Li8Mn2Pt3RuO16 (P1) by r2SCAN+U → theoretical least direct gap 0.88 eV
alpha-MoGe2 by r2SCAN → bulk modulus 172 GPa
CoBe2Al (Fm-3m) by r2SCAN (remark: the magnetic order is undecided) → largest atomic moment 0.40 μB, magnetisation 0.00 T, size of the spin polarisation at Fermi level 0.0 %, lead of parallel spins over the best other order -2.3 meV per magnetic atom
LiFeSe2 (I-42d) by r2SCAN+rVV10 → lead of parallel spins over the best other order -456 meV per magnetic atom
MgGa2O(BO3)2 (R32) by r2SCAN → density 3.33 g/cm³, energy above competing phases 63 meV/atom, cohesive energy 5.72 eV/atom
Co2O(SO4) (I41/amd) by r2SCAN+rVV10 → volume 11.1 Å³ per atom
AlSiTe3 (R-3), gap: HSE06, wavelength: 589, thickness: 500 by an independent-particle absorption spectrum (r2SCAN+rVV10, shifted to HSE06's gap) → theoretical height of the onset of absorption above the band gap 0.29 eV, spread of the onset of absorption between polarisations 0.08 eV, absorption coefficient at 589 nm 1.10 per μm, limiting solar efficiency of a film 500 nm thick 18.9 %, refractive index at 589 nm 3.83, birefringence at 589 nm 0.871
CsPd3PbS2 (R-3m) by r2SCAN → net moment 0.12 μB per atom
Li3TaSe4 (P-43m) by HSE06 → theoretical band gap 3.48 eV
PbPtF6 (R-3), gap: HSE06 by the Bethe-Salpeter equation (on r2SCAN's bands, from HSE06's gap) → photon energy of the first bright exciton (counted from HSE06's gap) 3.81 eV
CeIr2B2 (Fddd) by PBE → energy of formation -0.71 eV per atom
AcZn2GeSi (I4mm) by r2SCAN+rVV10 → shear modulus 32 GPa, Young's modulus 84 GPa